compound & space group & system & functional & remark & enthalpy relative to the P-6m2 structure [meV/atom] \\
\hline
Co$_3$Ni & Pm$\bar{3}$m, No. 221 & under 8 GPa & LDA & doubtful: it includes the strain energy of another functional's geometry & 13.09 \\
WSe2 & Pmn21 & at 8 GPa & OFR2 & doubtful: it includes the strain energy of another functional's geometry & 18.15 \\